compound, system, functional, remark, result
an N dangling bond (backed by two Si and one Ga) with added F near the interface of Si3N4 on the polar faces of Al0.25Ga0.75N, "1.4 Å into the amorphous Si3N4 from interface 1, the metal face, (0001), of Al0.25Ga0.75N against Si3N4", hybrid DFT (HSE06), one site in one model; a lower structure may be missing; the passivant doesn't stay bonded at the defect; the defect moves or rebonds away from this site; a nearby site is lower; a lower state of another sort isn't counted; this method missed its lab check, (0/-1) charge transition level above the VBM of Al0.25Ga0.75N 1.22 eV
an Al vacancy near the interface of Al2O3 on Al0.25Ga0.75N(0001), "6.0 Å into the Al0.25Ga0.75N from interface 1, the Ga face, (0001), of Al0.25Ga0.75N against Al2O3, at a site bonded to 4 N", DFT (r2SCAN), one site in one model; one charge is only metastable; the defect moves or rebonds away from this site; the same calculation in HSE06 missed its lab check, (+4/+3) charge transition level above the VBM of Al0.25Ga0.75N -0.36 eV
Al at the Si site near the SiO2-on-Al0.25Ga0.75N polar-face interfaces, "5.9 Å inside a-SiO2, from interface 1, the metal face (0001) of Al0.25Ga0.75N against SiO2, at a 4-fold O-coordinated site", TASK, one site in one model; one charge is only metastable; involves a charge at which the stack's own anions bond to each other; the same calculation in HSE06 missed its lab check, (+1/0) charge transition level above the VBM of Al0.25Ga0.75N -1.08 eV